Computed values

scalar-relativistic r²SCAN predicts that a neutral Cd atom interacting with a neutral Pt atom in vacuum (lowest electronic state found, the interaction energy over the bare nuclei's repulsion) (remark: not checked against measurements) has a screening function (0.4 Å apart) of 0.0613, a screening function (0.45 Å apart) of 0.0479, a screening function (0.5 Å apart) of 0.0381, a screening function (0.6 Å apart) of 0.0252, a screening function (0.7 Å apart) of 0.0169 and a screening function (0.8 Å apart) of 0.0113.

ωB97M-V//ωB97X-D3(BJ) predicts that the gas-phase dissociation C5F10O → i-C3F7 + CF3CO (parent molecule: perfluoro(3-methyl-2-butanone)) (remark: not checked against measurements) has a bond dissociation energy at 0 K of 3.31 eV.

PBEsol ΔSCF on r²SCAN+rVV10 geometries predicts that a C atom (bonded to 3 H and C; one of 2 alike) of intact adsorbed acetylacetone (enol) on bare monoclinic HfO2(001) (coverage 0.95 per nm²) (remark: not checked against measurements; the surface is metastable, as it has a lower form; at best metastable, as a reacted form is lower; a bond of the surface opens) has a core-level C 1s binding-energy shift (relative to C bonded to 3 H and C in gaseous Hacac, 1.50 Å from its heavy neighbour) of -0.78 eV.

r2SCAN predicts that Sb substituting for Al at the I2 intrinsic stacking fault on (0001) in hexagonal AlN [No. 186] (charge 0) has a Bader charge of Sb (on the site nearest the fault plane) of 1.46 e, a distance from Sb to its nearest atom (on the site nearest the fault plane) of 2.088 Å, a Bader charge of Sb (far from the fault) of 1.51 e, a distance from Sb to its nearest atom (far from the fault) of 2.097 Å and a relaxation volume (far from the fault) of 12.5 Å³.

r²SCAN-D4//ωB97X-D3(BJ) gives the gas-phase ion-pair formation e⁻ + MeCpH → C6H7⁺ (SMILES [CH2]C1=CC=CC1) + H⁻ + e⁻ (parent molecule: 1-methylcyclopentadiene) (remark: not checked against measurements) a thermochemical threshold energy at 0 K of 9.54 eV.

LAK on r²SCAN geometries predicts that an O atom (bonded to 1 In and 2 Ga; 3.56 Å from the defect) at interstitial H (charge -1; as H on metal; nearest metals Ga at 1.7 Å, In at 2.0 Å, In at 2.7 Å, Ga at 3.0 Å and In at 3.6 Å) in amorphous In-Ga oxide (In:Ga = 1:1) (remark: such values missed their lab check; a learned potential made the glass; usually not the lowest form at this charge) has a quadrupole coupling C_Q of ¹⁷O of 5.11 MHz.

r2SCAN predicts that N_C at the 30° Shockley partial in cubic C [No. 227] (Burgers vector 1/6⟨112⟩, line along ⟨110⟩, glide plane (111), core structure: glide set, with its core atoms paired along the line, one defect per 10.1 Å of line) has a distance from N to its nearest atom (at the core, charge 0) of 1.44 Å, a Löwdin charge of N (at the core, charge 0) of -0.24 e, a Hirshfeld moment of N (at the core, charge 0) of 0.05 μB, a distance of its best site from the core's centre (charge 0) of 0.9 Å and an excess Voronoi volume of its best site in the clean core (charge 0) of 5.1 %.

RPBE-D3//r²SCAN+rVV10 predicts that adsorbed HBr on the clean p(2×2)-reconstructed Si0.5Ge0.5(100) surface with buckled dimers (coverage 0.82 per nm², intact) (remark: the same calculation in r2SCAN+rVV10 missed its lab check; one random arrangement of the alloy; at best metastable, as a reacted form is lower in r2SCAN+rVV10) has an adsorption energy (negative if bound) of -0.33 eV.